{"compound": "the gas-phase reaction TiBr4 + H2O → TiBr3(OH) + HBr", "method": "ωB97M(2)//PBE0-D3(BJ)", "remark": "not checked against measurements; the barrier from the reactants' complex may be much higher", "activation enthalpy at 298 K (one step, from separated reactants) [kJ/mol]": 55.7}
{"compound": "gas-phase reaction InCl2(NHiPr) → InHCl2 + HN=CMe2", "method": "ωB97M(2)//PBE0-D3(BJ)", "remark": "not checked against measurements", "activation enthalpy at 298 K (one step) [kJ/mol]": 134.3}
{"compound": "gas-phase abstraction Si(CH3)3(N(CH3)2) + H → Si(CH3)3(N(CH2)(CH3)) + H2", "method": "r2SCAN-D4//ωB97X-D3(BJ)", "remark": "the same calculation in ωB97M-V missed its lab check on activation energies", "activation enthalpy at 298 K (from separated reactants, doublet path) [kJ/mol]": -22.3}
{"compound": "the gas-phase addition MoO2Br2 + H2O → MoO(OH)2Br2", "method": "ωB97M-V//ωB97X-D3(BJ)", "remark": "not checked against measurements", "activation enthalpy at 298 K (from separated reactants, singlet path) [kJ/mol]": 76.9}